Simulation summary

We ran DFT-r2SCAN on MgAgCl3 (space group R-3, No. 148) and found that its formation energy from the elements is -1.5 eV/atom. We ran rev-vdW-DF2 on Ge4Se3Te (space group P2_1/m, No. 11) and found that its formation energy from the elements is -0.2 eV/atom. We ran DFT-HSE06 on CrMo3C2N2 (space group P3m1) (remark: doubtful: it includes the strain energy of another functional's geometry) and found that its formation energy from the elements is -0.1 eV/atom. When Sc4Ti4Si3Ge (space group I4mm, No. 107) is calculated with DFT-r2SCAN, the formation energy from the elements is -0.8 eV/atom. We ran DFT-HSE06 on Zn4Se2STe (space group I-42m, No. 121) and found that its formation energy from the elements is -0.8 eV/atom. When ZrSn3Te7S (space group Pm, No. 6) is calculated with HSE06+D3(BJ) (remark: doubtful: it includes the strain energy of another functional's geometry), the formation energy from the elements is -0.4 eV/atom. We ran PET-OMat-S (machine-learned potential) on Y3Pd2Ga3Ge (space group P-62m, No. 189) and found that its formation energy from the elements is -0.8 eV/atom. When AuSnSb (space group P2_13, No. 198) is calculated with DFT-r2SCAN, the formation energy from the elements is -0.1 eV/atom. We ran rVV10 on CrGaSe3 (space group Cmc2_1, No. 36) and found that its formation energy from the elements is -0.5 eV/atom. When HgZnTe2 (space group Pmn2_1, No. 31) is calculated with DFT-HSE06, the formation energy from the elements is -0.4 eV/atom. We ran DFT-r2SCAN on MnPt4Ni5 (space group P4/m, No. 83) and found that its formation energy from the elements is -0.2 eV/atom. When In5GaN3PAs2 (space group Cm, No. 8) is calculated with DFT-HSE06 (remark: doubtful: it includes the strain energy of another functional's geometry), the formation energy from the elements is 0.0 eV/atom. When VW3 (space group Fm-3m) is calculated with DFT-HSE06 (remark: doubtful: it includes the strain energy of another functional's geometry), the formation energy from the elements is -0.1 eV/atom. When MgYPt4Al2 (space group R-3m, No. 166) is calculated with BEEF-vdW (remark: doubtful: it includes the strain energy of another functional's geometry), the formation energy from the elements is -1.0 eV/atom. We ran r2SCAN+rVV10 on a two-dimensional (2D) nanosheet of WSnS2Te2 (space group Cm, No. 8) (thickness 1 layer) and found that its formation energy from the elements is -0.1 eV/atom. We ran r2SCAN+rVV10+SOC on CaPd2GaGe (space group P4/nmm) (remark: doubtful: it includes the strain energy of another functional's geometry) and found that its formation energy from the elements is -0.7 eV/atom. We ran DFT-r2SCAN on Sc2IrCo (space group Fm-3m, No. 225) and found that its formation energy from the elements is -0.8 eV/atom. When Ba3Rh (space group Cmcm, No. 63) is calculated with DFT-HSE06 (remark: doubtful: it includes the strain energy of another functional's geometry), the formation energy from the elements is -0.2 eV/atom. When PdCu3Ga3 (space group P63/m) is calculated with DFT-r2SCAN, the formation energy from the elements is -0.2 eV/atom. When Fr2PdBr6 (space group Fm-3m, No. 225) is calculated with DFT-r2SCAN, the formation energy from the elements is -1.3 eV/atom. We ran PET-OMat-S (machine-learned potential) on Ba3As2S8 (space group P-3m1, No. 164) and found that its formation energy from the elements is -1.1 eV/atom. We ran PET-OMAD-S (machine-learned potential) on RbCdBiBr6 (space group P312) and found that its formation energy from the elements is -1.1 eV/atom. When Hf4ZrFe5 (space group P4/mmm, No. 123) is calculated with MACE-MPA-0 (machine-learned potential), the formation energy from the elements is -0.3 eV/atom. We ran DFT-HSE06 on Al5Se8 (space group F-43m, No. 216) (remark: doubtful: it includes the strain energy of another functional's geometry) and found that its formation energy from the elements is -0.9 eV/atom. We ran DFT-r2SCAN on AgTeCl6 (space group Fm-3m) and found that its formation energy from the elements is -0.6 eV/atom. When NbNiSi (space group Pnma) is calculated with DFT-PBEsol, the formation energy from the elements is -0.8 eV/atom. We ran r2SCAN+SOC on CsClF6 (space group R-3, No. 148) (remark: doubtful: it includes the strain energy of another functional's geometry) and found that its formation energy from the elements is -1.3 eV/atom. When CuSbSe (space group Pmn2_1, No. 31) is calculated with vdW-DF-cx (remark: doubtful: it includes the strain energy of another functional's geometry), the formation energy from the elements is 0.0 eV/atom. When Sr2BaCa3N2Sb2 (space group Fmmm, No. 69) is calculated with DFT-r2SCAN, the formation energy from the elements is -1.2 eV/atom. When Sr2Ag2In (space group P4/mbm, No. 127) is calculated with DFT (LDA) (remark: doubtful: it includes the strain energy of another functional's geometry), the formation energy from the elements is -0.3 eV/atom. When Ru2Co2NiSi10 (space group C2/m, No. 12) is calculated with rMS-RPBEl (remark: doubtful: it includes the strain energy of another functional's geometry), the formation energy from the elements is -0.4 eV/atom. When Sc5ZrN6 (space group C2/m, No. 12) is calculated with DFT (LDA) (remark: doubtful: it includes the strain energy of another functional's geometry), the formation energy from the elements is -2.4 eV/atom.